M'-yttrium tantalate(010) (#13), 16.6 Å thick by DFT-LDA → electron affinity 3.8 eV
trigonal barium disilicide(11-20), 8.2 Å thick by GGA-PBE → mean distance to the nearest neighbour 2.762 Å, distance between the film's outermost nuclei 6.752 Å, shortest distance between two atoms 2.371 Å